monoclinic Ca2IrNiO6 [No. 12], ruthenium on the iridium site (RuIr), 1 of 4 replaced by DFT (r2SCAN) -> net spin moment of the cell 19 μB, largest spin moment on one atom 1.754 μB
rhombohedral SrBi2SnO6 [No. 146], neutral bismuth monovacancy (VBi) (site 1 of 2), cell size N_atoms = 30 by hybrid DFT (HSE06) (remark: doubtful) -> net spin moment of the cell 1 μB
monoclinic CuInW2O8 [No. 3], neutral native tungsten interstitial (W_i), cell size N_atoms = 24 by WC -> net spin moment of the cell 1.982 μB, largest spin moment on one atom 1.160 μB
high-pressure clinoenstatite (MgSiO3), indium on the magnesium site (InMg) (site 1 of 2), 1 of 12 replaced by DFT (PBEsol) (remark: doubtful: the moment doesn't fit the electron count, so bands are partly filled on this k-mesh) -> net spin moment of the cell 0.889 μB, largest spin moment on one atom 0.194 μB
zero-dimensional perovskite Cs4PbBr6 [No. 167], gallium on the lead site (GaPb), 1 of 4 replaced by DFT (PBEsol) -> net spin moment of the cell 1 μB, largest spin moment on one atom 0.352 μB
monoclinic KEuPdO3 [No. 12], hafnium on the europium site (HfEu), 1 of 6 replaced by DFT (r2SCAN) -> net spin moment of the cell 31 μB, largest spin moment on one atom 6.217 μB
monoclinic Hf3ZrS5Te3 [No. 6], neutral hafnium monovacancy (VHf) (4-fold site), cell size N_atoms = 24 by DFT-LDA -> net spin moment of the cell 0.002 μB, largest spin moment on one atom 0.000 μB
Pb3Mn3P2TeO14 [P321], Ge substituting for P, 1 in 4 by DFT (PBEsol) (remark: not the ground state) -> net spin moment of the cell 29 μB, largest spin moment on one atom 4.069 μB
orthorhombic IOF3 [No. 19], tin on the iodine site (SnI), 12.5% Sn substitution by r²SCAN+D3(BJ) -> net spin moment of the cell 1 μB, largest spin moment on one atom 0.204 μB
monoclinic GaAl5N5P [No. 8], neutral aluminum monovacancy (VAl) (site 2 of 5), cell size N_atoms = 36 by LAK -> net spin moment of the cell 1 μB, largest spin moment on one atom 0.287 μB
Y2Sc3In3N8 [C2/m], Ge substituting for N (site 3 of 5), 1 in 16 by DFT (PBEsol) (remark: doubtful: the moment doesn't fit the electron count, so bands are partly filled on this k-mesh) -> net spin moment of the cell 0.584 μB, largest spin moment on one atom 0.167 μB
monoclinic Al5As4Sb [No. 8], neutral aluminum monovacancy (VAl) (site 5 of 5), cell size N_atoms = 50 by DFT (r2SCAN) (remark: doubtful: the moment doesn't fit the electron count, so bands are partly filled on this k-mesh) -> net spin moment of the cell 0.745 μB, largest spin moment on one atom 0.261 μB
MnGa2S3Te [P1], Zn substituting for Ga (site 1 of 2), 1 in 10 by r²SCAN+rVV10 -> net spin moment of the cell 24 μB, largest spin moment on one atom 4.334 μB
monoclinic In12Ga3Si2N13 [No. 5], two widely spaced dopants by SCAN0 -> net spin moment of the cell 2 μB, largest spin moment on one atom 0.180 μB
triclinic V5O12 [No. 1], neutral oxygen monovacancy (v_O) (site 8 of 12), cell size N_atoms = 34 by DFT (r2SCAN) -> net spin moment of the cell 4 μB, largest spin moment on one atom 0.765 μB
monoclinic CaCuF5 [No. 15], oxygen on the fluorine site (OF) (site 1 of 3), 10% O substitution by r²SCAN+D3(BJ)-ATM (remark: not the ground state; doubtful: the run may have ended in a false, metastable or unconverged electronic or spin state) -> net spin moment of the cell 3 μB, largest spin moment on one atom 1.226 μB